Calculated properties

Compound, Case, Functional, Remark, Result
chlorine-doped 2H-MoS2 (P63/mmc) at a doping level of 5.8×10²⁰ atoms/cm³ (1.56% S-site substitution), "bulk layered crystal, periodic array of neutral dopants, at the undoped r2SCAN+rVV10 lattice, site symmetry m, no spin-orbit coupling", TASK on r2SCAN+rVV10 geometries, "not checked against measurements; another form is close in energy, and other methods may prefer it; one dopant per cell can't show mixed charge states", free carriers per dopant in the host bands 0.00
"InP:Al (F-43m, [Al] = 1.2×10²¹ cm⁻³, 6.25% of the In sublattice)", "periodic array of neutral dopants, at the undoped r2SCAN+rVV10 lattice, no spin-orbit coupling", DFT (r2SCAN), not checked against measurements, free carriers per dopant in the host bands 0.00
Ia-3 In2O3 containing 1.9×10²¹ Se atoms/cm³ in place of 4.17% of the O atoms, "periodic array of neutral dopants, at the undoped r2SCAN lattice, no spin-orbit coupling", LAK on r2SCAN geometries, not checked against measurements, free carriers per dopant in the host bands 0.00
tin-doped 2H-MoSe2 (P63/mmc) at a doping level of 6.7×10²⁰ atoms/cm³ (4.17% Mo-site substitution), "bulk layered crystal, periodic array of neutral dopants, at the undoped r2SCAN+rVV10 lattice, no spin-orbit coupling", LAK on r2SCAN+rVV10 geometries, not checked against measurements; one dopant per cell can't show mixed charge states, free carriers per dopant in the host bands 0.00
"rutile GeO2:Hf (P42/mnm) with Hf_Ge on 6.25% of Ge sites, 2.2×10²¹ cm⁻³", "periodic array of neutral dopants, at the undoped r2SCAN lattice, no spin-orbit coupling", TASK on r2SCAN geometries, not checked against measurements, free carriers per dopant in the host bands 0.00
"InP:N (F-43m, [N] = 1.2×10²¹ cm⁻³, 6.25% of the P sublattice)", "periodic array of neutral dopants, at the undoped r2SCAN+rVV10 lattice, no spin-orbit coupling", DFT (r2SCAN), not checked against measurements, free carriers per dopant in the host bands 0.00
bulk GaAs (F-43m) in which 3.12% of the gallium sites are occupied by yttrium (impurity density 6.9×10²⁰ cm⁻³), "periodic array of neutral dopants, at the undoped r2SCAN lattice, no spin-orbit coupling", HSE06 on r2SCAN geometries, not checked against measurements, free carriers per dopant in the host bands 0.00; calculated forbidden energy gap of the dopant-free host 1.304 eV; calculated lowest unoccupied minus highest occupied band energy in the doped supercell over the k-point set 1.388 eV
"InP:B (F-43m, [B] = 1.2×10²¹ cm⁻³, 6.25% of the In sublattice)", "periodic array of neutral dopants, at the undoped r2SCAN+rVV10 lattice, no spin-orbit coupling", LAK on r2SCAN geometries, not checked against measurements, free carriers per dopant in the host bands 0.00